formula & space group & system & method & remark & result \\
\hline
orthorhombic GeS & Pnma & Ga on Ge's site & r2SCAN+rVV10, against HSE06's band edges & - & depth of the defect's deepest level from the nearer band edge 0.60 eV; donor ionization energy ΔE_D from the conduction band edge 1.30 eV; acceptor CTL w.r.t. VBM 0.60 eV; classical energy barrier to non-radiative capture at the defect 0.58 eV; acceptor PL peak energy 0.81 eV \\
ordered BeGeAs1.5P0.5 & No. 5 & Li substitutional on Be (Li_Be) & a hydrogen-like model (on r2SCAN's band mass) & a hydrogen-like estimate & depth of the defect's deepest level from the nearer band edge 0.04 eV; E_A − E_V of the dopant 0.04 eV \\
Ag2HgSiTe2Se2 & C2 & Sb on Te's site & r2SCAN+rVV10, against HSE06's band edges & - & depth of the defect's deepest level from the nearer band edge 0.40 eV; acceptor CTL w.r.t. VBM 0.60 eV; classical energy barrier to non-radiative capture at the defect 0.31 eV; acceptor PL peak energy 0.44 eV \\
arsenic anhydride & No. 92 & Ge substitutional on As (Ge_As) & r2SCAN, against HSE06's band edges & - & depth of the defect's deepest level from the nearer band edge 1.56 eV; E_A − E_V of the dopant 1.56 eV \\
titanium trisulphide & No. 11 & H interstitial (H_i) & r2SCAN+rVV10, against HSE06's band edges & - & depth of the defect's deepest level from the nearer band edge 0.46 eV; donor ionization energy ΔE_D from the conduction band edge 0.46 eV; acceptor CTL w.r.t. VBM 0.62 eV; E_f(H_i⁺, E_F = E_VBM) 0.91 eV \\
Ag2 Cd1 S1 Se3 Si1 & No. 8 & As substitutional on Se (As_Se) & r2SCAN+rVV10, against HSE06's band edges & - & depth of the defect's deepest level from the nearer band edge 0.61 eV; donor ionization energy ΔE_D from the conduction band edge 1.29 eV; acceptor CTL w.r.t. VBM 0.91 eV; classical energy barrier to non-radiative capture at the defect 0.74 eV; acceptor PL peak energy 0.73 eV \\
CdZn2Se3 & Cc & As on Se's site & r2SCAN+rVV10, against HSE06's band edges & - & depth of the defect's deepest level from the nearer band edge 0.74 eV; acceptor CTL w.r.t. VBM 0.74 eV; classical energy barrier to non-radiative capture at the defect 0.87 eV; acceptor PL peak energy 1.03 eV \\
In4 O9 Sc2 & No. 165 & Ag interstitial (Ag_i) & r2SCAN, against HSE06's band edges & - & depth of the defect's deepest level from the nearer band edge 1.53 eV \\
minium (trilead tetraoxide) & - & Mg interstitial (Mg_i) & r2SCAN, against HSE06's band edges & - & depth of the defect's deepest level from the nearer band edge 0.69 eV \\
InGeSe3 & P-31m & interstitial Fe & r2SCAN+rVV10, against HSE06's band edges & - & depth of the defect's deepest level from the nearer band edge 0.27 eV \\
Na6ZnS4 & P63mc & P on S's site & r2SCAN+rVV10, against HSE06's band edges & - & depth of the defect's deepest level from the nearer band edge 1.63 eV; donor ionization energy ΔE_D from the conduction band edge 2.41 eV; E_A − E_V of the dopant 1.64 eV \\
ordered Sc0.125Ga0.875N & No. 8 & interstitial Sc (Sc_i) & r2SCAN, against HSE06's band edges & - & depth of the defect's deepest level from the nearer band edge 0.87 eV \\